Calculated properties

hybrid DFT (HSE06) run on K2SeO3 (P-3) finished: V/N = 19.4 A^3/atom